Calculated properties

We ran PBEsol on a (112̄0) slab of LiTbSe₂ in R3̄m (8.1 Å thick) (remark: doubtful: the gap is so narrow that the bands may be crossed or inverted) and found that its theoretical band gap is 0.03 eV.
When Pb3CdS2Te2 in Pm is calculated with PET-OMAD-S (machine-learned potential), the arithmetic mean of the Voigt and Reuss shear moduli is 21.95 GPa, the Young's modulus (Voigt–Reuss–Hill average) is 56.88 GPa and the VRH Poisson's ratio is 0.296.
When a (110) slab of K₂GeF₆ in Fm3̄m (5.8 Å thick) is calculated with HSE06, the theoretical lowest direct band-gap energy E_dir is 8.588 eV.
We ran rVV10 on a vanadium atom occupying a Ta lattice site in 1T-TaS₂ in P3̄m1 (site fraction 1/9) and found that its substitution energy is 0.13 eV.
We ran PBEsol on CaYIr in F4̄3m and found that its bulk modulus B is 71 GPa.
We ran optB88-vdW on a neutral Zr monovacancy in ZrPd₆Zn in P4/mmm (32-atom supercell) and found that its N(E) within ~0.4 eV of EF is 0.778 states/eV per atom.
When a slab model of the (112̄0) surface of Zr₂InN (~10 Å thick, indexed on the ordered crystal's axes, outermost In replaced by Ga) is calculated with HSE06, the vacuum work function is 3.13 eV.
When a (112̄0) slab of CaPdZnGa in R3m (6.5 Å thick) is calculated with r2SCAN, the vacuum work function is 3.27 eV.
When YZn2Sn2 in Cmcm is calculated with LDA (remark: doubtful), the N(E) within ~0.2 eV of EF is 0.238 states/eV per atom.
When a (010) slab of Ba₂SiO₄ in P2₁/m (11.4 Å thick) is calculated with HSE06, the average nearest-neighbor distance is 1.911 angstrom, the vertical distance between the film's topmost and bottommost nuclei is 10.68 angstrom and the shortest interatomic distance is 1.617 angstrom.
We ran r2SCAN on a neutral Mo monovacancy (next to 2 Mo and 6 Ta) in Ta₃Mo₅ in P4/mmm (32-atom supercell) and found that its N(E) within ~0.4 eV of EF is 0.663 states/eV per atom.
We ran HSE06 on Mg₂B in C2/m (remark: doubtful: it includes the strain energy of another functional's geometry) and found that its ΔHf is -0.05 eV per atom.
When an Al atom occupying a B lattice site in hR24-WB₃ (site fraction 1/24) is calculated with LAK, the N(E) within ~0.4 eV of EF is 0.103 states/eV per atom.
When Nb₄NiPdS₈ in P1̄ is calculated with PET-OMat-S (machine-learned potential), the ΔHf is -0.87 eV per atom.
We ran LDA on Hg₄SeS₃ in Pm and found that its reciprocal of the direction-averaged inverse hole effective mass is 0.738 m0.
We ran HSE06 on neutral antisite S on the Se sublattice in WMo₃S₆Se₂ in Imm2 (24 atoms per supercell, pure elements as reference) (remark: doubtful: it includes the strain energy of another functional's geometry) and found that its E_f is -0.37 eV.